Simulation summary

SrRuS3 (Pm-3m, No. 221)
functional: PBE
V/N: 21.4 Å³ per atom